Formula  Symmetry  System  Method  Remark  Result
Cu  Fm-3m  Al-C pair (Al on Cu's site and interstitial C), 108-site supercell  r2SCAN  not checked against measurements; may not be converged with the k-mesh  E_b of the most stable configuration found (E_b > 0 for attraction) 0.012 eV
surface reaction COOH_ads → CO₂_ads + H_ads on Mo(110) with 10.7 × 10¹⁴ cm⁻² of preadsorbed O  -  slab area 1.12 × 10⁻¹⁴ cm² per cell  harmonic transition-state theory on RPBE//rev-vdW-DF2  the layer rearranges into a lower form than its reference; the layer has a lower arrangement that the search missed; the barrier may be far too high, as the path may not begin at the reactant's lowest pose; the layer rearranges into a higher form than its reference, and a lower one may exist  300 °C reverse rate constant per site at unit coverages, log10(k/s⁻¹) 0.0